First-principles data

WC gives ordered KLiTe0.5S0.5 (space group No. 74) a cell volume per atom of 25.7 A^3/atom. RPBE predicts that rhombohedral KNbO3 (-2.25% biaxial strain parallel to (0001)) has an effective mass of electrons of 1.02 m_0.